compound; symmetry; system; theory; remark; result
rhombohedral Zr2WV3; R-3m, no. 166; lattice fixed to that of Zr2WMo3; DFT-HSE06; -; DOS within ~0.2 eV of E_F 1.715 states/eV per atom
orthorhombic YNiB2; Amm2, no. 38; -; DFT-PBEsol; -; "DOS within ~0.2 eV of E_F 0.670 states/eV per atom; mean Fermi speed 2.590 10⁵ m/s"
cubic AgMgBi; F-43m, no. 216; at p = 3 GPa; rSCAN; -; "DOS within ~0.2 eV of E_F 0.170 states/eV per atom; mean Fermi speed 8.669 10⁵ m/s"
tetragonal V2Ni3; I4/mmm, no. 139; -; DFT-r2SCAN; -; DOS within ~0.2 eV of E_F 0.959 states/eV per atom
tetragonal YScCd; I4mm, no. 107; -; LAK; -; "DOS within ~0.2 eV of E_F 1.487 states/eV per atom; mean Fermi speed 2.118 10⁵ m/s"
GaGeSb2; R-3m; -; DFT-PBEsol; -; "DOS within ~0.2 eV of E_F 0.498 states/eV per atom; mean Fermi speed 11.20 10⁵ m/s; shear modulus (VRH average) 25.81 GPa; Young's modulus E in the Hill approximation 68.60 GPa; single-crystal elastic constant C11 100.9 GPa; single-crystal elastic constant C12 42.34 GPa"
NbNiGe; I4/mmm; -; DFT-HSE06; -; DOS within ~0.2 eV of E_F 0.519 states/eV per atom
orthorhombic MoPt2Cu; Pmmm, no. 47; -; r2SCAN+SOC; -; "DOS within ~0.2 eV of E_F 0.710 states/eV per atom; mean Fermi speed 4.351 10⁵ m/s"
trigonal Al3BAs3Sb; P3m1, no. 156; lattice fixed to that of Al3BP3Sb; DFT-HSE06; -; DOS within ~0.2 eV of E_F 0.042 states/eV per atom
hexagonal TiCoGe; P-62m, no. 189; uniaxial strain ∥ [11-20]: -1.2%; optB88-vdW; -; "DOS within ~0.2 eV of E_F 0.851 states/eV per atom; spin polarization P close to the Fermi level 9.05 %; largest single-site spin moment (m_max) 0.211 Bohr magnetons"
tetragonal CaPdAlSi2; I-4m2, no. 119; under biaxial strain of +3.6% in the (100) plane, other dimensions fixed; DFT (LDA); -; DOS within ~0.2 eV of E_F 0.232 states/eV per atom
C15 NbCo2; -; uniaxial strain ∥ [111]: +2%; r2SCAN-L; -; "DOS within ~0.2 eV of E_F 1.617 states/eV per atom; strain energy E_s 4.792 meV/atom; stress along the uniaxial loading direction (positive for tension) 6.394 GPa"
TaPd2Al; P4/mmm; +2% biaxial strain in the (001) plane, other dimensions held; MS2; -; "DOS within ~0.2 eV of E_F 0.647 states/eV per atom; mean Fermi speed 5.165 10⁵ m/s"
tetragonal VZnAl2; I-4m2, no. 119; -; WC; -; "DOS within ~0.2 eV of E_F 0.565 states/eV per atom; mean Fermi speed 3.282 10⁵ m/s"
hexagonal Ti3MoN4; P-6m2, no. 187; lattice fixed to that of W3MoN4; HISS+SOC; -; DOS within ~0.2 eV of E_F 0.247 states/eV per atom
Cu2Al7; P-31m; on the lattice of Ag2Al7; DFT-r2SCAN; doubtful; DOS within ~0.2 eV of E_F 0.340 states/eV per atom